O impurity at an interstitial site in the Σ75 asymmetric GB of fcc Cu, θ = 52.2°, (3 -4 0)/(2 -11 10), site ranked 1 of 96 from the most stable by a learned potential, 1.04 solute atoms per nm²
functional: r2SCAN
remark: not checked against measurements; may depend on the cell's size
segregation energy from its most stable site in bulk Cu (negative if bound): -1.21 eV